H-terminated Si(100)-(2×1), one H per surface dimer atom, reaction Mo(NMe2)4 → Mo(NMe2)3* + NMe2* (opening one of the surface's Si-Si bonds; Mo(NMe2)4 = tetrakis(dimethylamido)molybdenum), surface cell area 1.18 nm²; HSE06-D3(BJ)//r2SCAN+rVV10 (remark: r2SCAN+rVV10 missed its lab check on barriers; a higher saddle may lie on the way; a structure isn't fully relaxed; an unconfirmed saddle); TS energy relative to separated reactants: 0.26 eV
bixbyite diindium trioxide, aluminum–hydrogen defect pair (Al_{In}–H_{i}), C1-symmetric defect with net charge +1; HSE06 at r2SCAN's lattice; length of the defect's H-O bond: 0.976 angstrom; H···O distance from the defect H atom to the nearest acceptor it points toward: 1.872 angstrom; ⟨d(Al–O)⟩ over 2 O neighbors of the defect Al: 1.930 angstrom
SiClN(CH3)2(ads) → SiN(CH3)2(ads) + Cl(ads) on Si-terminated TaSi2(10-12); rev-vdW-DF2; dTS(Si-Cl), breaking bond: 2.52 angstrom; modulus of the imaginary harmonic frequency of the transition structure on a rigid slab: 81 1/cm; net Bader charge of the adsorbate at the transition state: -0.59 e; ZPE correction to the forward barrier: -0.04 eV
gas-phase reaction MoCl(NH2)4 → Mo(NH2)4 + Cl; CCSD(T)//PBE0-D3(BJ); bond dissociation enthalpy (BDE) at 298 K: 329.8 kJ/mol
aqueous-phase equilibrium with reactants [Cu(H2O)4]⁺ + C3H10N2 and products [Cu(C3H10N2)(H2O)]⁺ + 3 H2O, ligand, in any protonation state: 1,3-diaminopropane; ωB97M-V/SMD//B3LYP-D4 with no outer waters (remark: this method missed its lab check; the method's mean absolute error on like measurements is 8.1 log units); binding constant expressed as log10 K at 25 °C: 12.2; standard Gibbs free energy change for the reaction at 25 °C: -69.9 kJ/mol
O vacancy (V_O) in an MIM stack of amorphous HfO2 with TaN(001) electrodes, 4.8 more O atoms/nm², 3-fold Hf-coordinated site in a-HfO2, 6.1 Å from the electrode's outermost plane at interface 2, 8.0×10¹³ cm⁻²; HSE (remark: one site in one model; includes a wider rearrangement of the stack; a lone defect's would differ; not checked against measurements); E_f at the electrode's EF (O2 molecule reference): 5.05 eV; gettering energy of this site's O at pre-existing N vacancies in the electrode (negative = favorable): 3.51 eV; segregation energy of this site's O to the nearer interface (negative = segregation favored): 2.52 eV
amorphous SiO2 with a methylated surface, used as a model of SiOCH, having 2.8 Si-CH3 and 1.4 OH per square nanometer, (1-ethyl-1,4-cyclohexadiene)(ethylbenzene)ruthenium adsorbed on a full inhibitor layer of (dimethylamino)trimethylsilane (bound by SiMe3(NMe2) + H* → SiC3H9* + C2H7N; 0.7 per nm²), 1.45 nm² supercell, gas pressure 10 Pa; transition-state theory on r2SCAN+rVV10 (remark: not checked against measurements; crowded by its periodic images; one patch of a glass that a learned potential made; the slab may have a lower form; with estimated vibrations); log₁₀ of the equilibrium fractional surface coverage of the undissociated molecule at 250 °C, reactions excluded: -8.4
a-Si3N4 with an areal density of 4.3 per nm² for NH2 and 4.3 per nm² for NH, trichloro(propyl)silane adsorbed, 1.16 nm² supercell, gas pressure 10 Pa; transition-state theory on HSE06-D3(BJ)//r2SCAN+rVV10 (remark: not checked against measurements; one patch of a glass that a learned potential made; the slab has a lower form); log₁₀ of the equilibrium fractional surface coverage of the undissociated molecule at 250 °C, reactions excluded: -6.2
germanium (100) surface, initially bare with p(2×2) buckled dimers, with 9.4 × 10¹⁴ O atoms/cm² adsorbed, removal of one surface atom as Ge(g), 1.28 nm² supercell; RPBE//r2SCAN+rVV10 (remark: not checked against measurements; a rebuilt layer, which a real surface needn't reach; an upper bound); removal energy of the most easily removed site found, with surface species providing any ligands: 3.94 eV
free pair of neutral germanium and cadmium atoms, lowest electronic state located, positive if the negative end points away from Cd; scalar-relativistic r2SCAN; μ(R = 1.4 Å): 0.29 D; μ(R = 1.5 Å): 0.62 D; μ(R = 1.6 Å): 0.91 D; μ(R = 1.8 Å): 1.42 D; μ(R = 2 Å): 1.82 D; μ(R = 2.2 Å): 2.10 D
adsorbed MoF2 + adsorbed H → adsorbed MoF + adsorbed HF on Si-terminated Mo3Si(110); optB88-vdW//rev-vdW-DF2 (remark: the same calculation in rev-vdW-DF2 missed its lab check; the saddle is only one stage's, and another may be higher; DFT didn't follow the whole path); transition-state energy relative to the separately adsorbed reactants: 1.22 eV
tantalum(IV) carbide (TaC) (#225), molybdenum incorporated on the tantalum sublattice, element-rich limits at μi = μi(pure element) or where a vacancy formation energy reaches zero, other compounds neglected; PBEsol on r2SCAN geometries (remark: not checked against measurements); Mo impurity formation energy in the Ta-rich limit, referenced to bulk Mo: 0.58 eV; Mo impurity formation energy in the C-rich limit, referenced to bulk Mo: 0.15 eV
a free-standing (100) film of 6 cation layers cut from monoclinic (P21/c) HfO2, with 2 NH3 taken up on each face per 27 Å² cell; one-shot HSE06 on r2SCAN+rVV10 orbitals and geometries (remark: not checked against measurements); surface energy (mean of both faces, relative to the crystal and free NH3 at 0 K): 0.6 J/m^2; relative energy ΔE taking the bulk m-phase (P21/c) and isolated NH3 at 0 K as zero: 178.3 meV per cation; reaction energy per NH3 taken up by the bare film (negative if exothermic): -1.015 eV
interstitial H in a stack of orthorhombic Hf0.5Zr0.5O2 between TiN(111) electrodes with 5.6 more O per nm², 2.2 angstrom from the electrode's outer atomic plane at interface no. 2, 6.3×10¹³ per square centimetre; GGA-PBEsol (remark: one site in one model); change in the electrode's Bader electron count caused by the defect: -0.34; QTAIM atomic charge of H: -0.47 e
gas-phase dissociative electron attachment e⁻ + Al(vinyl) → Al + C2H3⁻; r2SCAN-D4//ωB97X-D3(BJ) (remark: not checked against measurements); minimum energy thermochemically required for the reaction at 0 K: 2.70 eV
gas-phase abstraction reaction of H atoms with HfI4 to give HfI3 and HI; PW6B95-D3(BJ)//ωB97X-D3(BJ) (remark: the same calculation in ωB97M-V missed its lab check on transition metals' reaction enthalpies; strong spin-orbit coupling is left out); enthalpy of reaction at 298 K: 59.3 kJ/mol